Simulation summary

According to r2SCAN+rVV10, monoclinic PaCl3F2 (space group C2/m) has an enthalpy of formation of -2.86 eV atom⁻¹.

At the PBE level, LiBa2AlGe2 (space group P-4m2) shows an enthalpy of formation of -0.53 eV atom⁻¹.

At the r2SCAN+rVV10 level, monoclinic Ba2GaF7 (space group C2/m) shows an enthalpy of formation of -3.74 eV atom⁻¹.

According to r2SCAN, trigonal KNaCdTe2 (space group P3m1) has an enthalpy of formation of -0.97 eV atom⁻¹.